First-principles data

When a (110)-oriented Cr2MoN2Nb surface (No. 99) (film thickness 8.5 Å) is calculated with DFT-LDA (remark: doubtful), the theoretical VBM–CBM gap is 0.0 eV. We ran PBE+D3(BJ) on a two-dimensional crystal of BiSb3Se2Te4 (No. 8) (2 monolayers) and found that its theoretical VBM–CBM gap is 0.4 eV.